DFT results

At the HSE level, Rb4Pu3HfS8 (space group R-3m) shows a calculated band gap of 0.00 eV.